Calculated properties

| Formula | Case | Theory | Remark | ¹⁷O C_Q [MHz] | Asymmetry parameter of the nuclear quadrupole interaction |
|---|---|---|---|---|---|
| a-InGaZnO4 (cooling rate 270 K/ps) | O atom (bonded to 1 In, 1 Ga and 1 Zn; 3.29 Å from the defect) at an O vacancy (charge +2; the missing O was bonded to 2 In and 1 Zn; nearest metals Zn at 2.0 Å, In at 2.0 Å, In at 2.6 Å, Ga at 3.1 Å and Ga at 3.2 Å) | DFT (r2SCAN) | such values missed their lab check; a learned potential made the glass | 4.67 | 0.19 |